First-principles data

ordered Ga0.8Al0.2Sb (#82)
functional: HISS
calculated VBM–CBM gap: 1.4 eV
experimental value: Ga0.8Al0.2Sb (alloy, F-43m): band gap 0.94 eV (300 K, cast ingot, p-type 8.6e17 to 2.8e18 cm-3, optical)

ordered CdS0.5Se0.5 (#156)
functional: PBE0@PBE
calculated maximum bandgap in the neighbourhood of the Fermi energy: 2.253 eV
calculated highest occupied to lowest unoccupied eigenvalue gap: 2.253 eV

LaPdGeN (#129), (100) facet, t_film = 7.9 Å
functional: HISS
calculated VBM–CBM gap: 0.0 eV

ordered Sr0.25Ca0.75Zn2 (#156), neutral zinc vacancy (site 2 of 4), supercell of 36 atoms
functional: r²SCAN
N(E) within ~0.4 eV of E_F: 0.465 states/eV per atom

rock-salt indium phosphide (#225), yttrium substitutional on indium, 1 out of 16
functional: LDA
remark: doubtful: it includes the strain energy of another functional's geometry
substitution energy: -2.6 eV

ZrTiTa2Si8 (Amm2), neutral Zr-on-Ta antisite, 36-atom cell, from the pure elements
functional: r²SCAN+SOC
remark: doubtful: it includes the strain energy of another functional's geometry
E_f: -1.2 eV

Ti2TaW2N5 (P3m1), neutral Ta-on-W antisite (site 2 of 2), 40-atom cell, from the pure elements
functional: r²SCAN
E_f: -2.4 eV

CuPd5In2SnSb (#6)
functional: MACE-MPA-0 (machine-learned potential)
incompressibility: 93 GPa

SrCd2, film, in (110) orientation,, ~11 Å thick, outermost Cd replaced by Ag
functional: PBEsol
avg. NN distance r_NN: 2.968 angstrom
thickness excluding van der Waals radii: 9.398 angstrom
distance from a substituted site to the nearest host atom in the film: 2.733 angstrom

Sc2In3GaN6 (#156), germanium substitutional on indium (site 1 of 3), 1 out of 9
functional: LDA
calculated maximum bandgap in the neighbourhood of the Fermi energy: 0.876 eV
calculated highest occupied to lowest unoccupied eigenvalue gap: 0.000 eV

Ag9In5 (P3m1), Al substituting for In (site 2 of 5), 6.67% Al
functional: OFR2
N(E) within ~0.4 eV of E_F: 0.331 states/eV per atom

BaAuO2 (#12), (110) facet, t_film = 8.8 Å
functional: PBEsol+D3(BJ)
work function: 4.7 eV

Ag3CuCo2Sn2 (#166), neutral tin vacancy, supercell of 32 atoms
functional: PBEsol
N(E) within ~0.4 eV of E_F: 0.716 states/eV per atom
spin polarization near the Fermi level: -39.35 %
largest on-site spin moment: 1.051 μB

Mo5Ir4Ni (#123), (101) facet, t_film = 10.8 Å
functional: HSE06
work function: 4.4 eV

CrFePt6 (#123)
functional: PBEsol+DMFT
max. long-lived d moment (PM state): 3.587 μB
highest instantaneous on-site magnetic moment of the d electrons: 3.818 μB

ordered Ba0.5Sr0.25Ca0.25 (#160)
functional: PBEsol
mean atomic volume: 52 Å³ per atom

AuCu5 (Cmmm), (100) surface, 7.3 Å film
functional: rMS-RPBEl
remark: doubtful: the k-mesh, or the interpolation on it, may be too coarse
N(E) within ~0.2 eV of E_F: 0.435 states/eV per atom

Sr2RuRhSi2 (P-4m2)
functional: PBEsol
lattice parameter along the a axis: 4.172 angstrom
lattice constant c: 7.771 angstrom

RhNiAl2 (#123), silicon substitutional on aluminum (site 1 of 2), 1 out of 12
functional: PBEsol
N(E) within ~0.4 eV of E_F: 0.487 states/eV per atom

polonium (#221), (111) facet, t_film = 11.4 Å
functional: SOGGA
remark: doubtful: it includes the strain energy of another functional's geometry
surface energy σ: 0.4 J m-2

BaRh2Ge2 (#139), (101) facet, t_film = 3.9 Å
functional: BEEF-vdW
remark: doubtful: it includes the strain energy of another functional's geometry
surface energy σ: 1.1 J m-2

Ti3AgAl4 (#10), tungsten substitutional on titanium (next to 8 Al and 4 Ti), 16.7% W doping
functional: MS-B86bl
N(E) within ~0.4 eV of E_F: 0.596 states/eV per atom

Sc4C3 (#220)
functional: r²SCAN
Poisson's ratio (Voigt–Reuss–Hill average): 0.253
polycrystalline P-wave velocity: 7.435 km s⁻¹
shear sound speed (polycrystalline): 4.276 km s⁻¹
Debye temperature from elastic constants: 596.0 K

MgCdZnSe3 (#44), (010) facet, t_film = 6.2 Å
functional: r²SCAN
valence band maximum below the vacuum level: 5.9 eV

ordered In0.5Ga0.5P0.75Sb0.25 (#156), silicon substitutional on phosphorus (site 1 of 3), 1 out of 12
functional: MACE-MPA-0 (machine-learned potential)
substitution energy: 1.3 eV

Bi2Si3O9 (#176)
functional: HSE06
remark: doubtful: it includes the strain energy of another functional's geometry
E_form: -2.3 eV/atom

Zr8CuNiGa2 (#89)
functional: r²SCAN
N(E) within ~0.4 eV of E_F: 1.160 states/eV per atom
excess enthalpy over a mechanical mixture of P4/mcc Zr4NiGa and P4/mcc Zr4CuGa: 3.981 meV/atom

CrGeO4 (#109)
functional: LAK
N(E) within ~0.4 eV of E_F: 0.154 states/eV per atom
spin polarization near the Fermi level: 96.79 %
largest on-site spin moment: 2.227 μB

CaCuBi (#189), (10-10) facet, t_film = 12.4 Å
functional: HISS
valence band maximum below the vacuum level: 2.8 eV

ordered Hf0.5Zr1.5Co2Zn (#5)
functional: r²SCAN
N(E) within ~0.4 eV of E_F: 0.834 states/eV per atom
excess enthalpy over a mechanical mixture of Immm Hf2Co2Zn and Immm Zr2Co2Zn: 1.249 meV/atom

Hf2Zn2Ga (Cmmm)
functional: PBEsol
mean atomic volume: 17 Å³ per atom

Zr2Ge, film, in (100) orientation,, ~8 Å thick, outermost Ge replaced by Sb
functional: PBEsol
avg. NN distance r_NN: 2.810 angstrom
thickness excluding van der Waals radii: 6.901 angstrom
distance from a substituted site to the nearest host atom in the film: 2.917 angstrom